First-principles data

Formula  Symmetry  Functional  Mean atomic volume [Å3/atom]
D022 NbAl3  I4/mmm, tetragonal  r²SCAN  16